Q: What does r2SCAN+rVV10 give for the (010) surface of Cu3NiPt (Imm2) (7.0 Å film)?
A: The density of states within about 0.2 eV of the Fermi level is 0.815 states/eV per atom.

Task: estimate the BEEF-vdW result for Hf3Sc2N4 (P-3m1) (remark: doubtful: it includes the strain energy of another functional's geometry).
Answer: formation energy -1.65 eV per atom

Task: estimate the PBEsol result for Ti substituting for Sc in rock-salt ScN (Fm-3m) (1 in 16).
Answer: substitution energy 0.04 eV

Q: What does r2SCAN give for a Ge atom occupying a N lattice site (Ge_N) (next to 3 Zr) in Zr3Si3N8 (R3) (1 in 16)?
A: The calculated widest gap near the Fermi level is 0.639 eV and the calculated gap between filled and empty levels is 0.279 eV.

Task: estimate the vdW-DF-C09 result for Ba2FeNbO6 (barium ferroniobate) (Fm-3m) (remark: not the ground state).
Answer: largest spin moment on one atom 4.010 μB

Task: estimate the r2SCAN result for a neutral vacant O site (Va_O) (site 5 of 6) in NbZnLaBaO6 (P1) (40-atom cell, from the pure elements).
Answer: formation energy 5.64 eV

Task: estimate the rVV10 result for an Al atom occupying a Mo lattice site (Al_Mo) (site 2 of 3) in VMo3Se3Te5 (P3m1) (1 in 9).
Answer: lattice constant a 3.538 Å, lattice constant c 27.45 Å, mean distance from the doped site to its 6 nearest neighbours 2.781 Å and change in volume per atom 1.204 %

Q: What does SevenNet-0+D3(BJ) (machine-learned potential) give for Sr substituting for Ba (site 3 of 3) in Ba4Nb2O9 (P63/m) (1 in 8)?
A: The substitution energy is -0.20 eV.